Calculated properties

* antiferrodistortive STO: HSE06 net magnetic moment μ 0.0 μ_B/atom
* PdNa₂Se₂(021) slab in Cmc2₁: r2SCAN+rVV10 surface energy per unit area 0.5 J m-2